Calculated properties

Within RPA@r2SCAN, SnPb₃ in #115 is found to have a mixing energy relative to Sn and Pb in the Fd3̄m structure of 26.37 meV atom⁻¹.